Computed values

At the r2SCAN+rVV10 level, the (011) surface of Y2Se [Cmcm] shows a work function of 3.14 eV.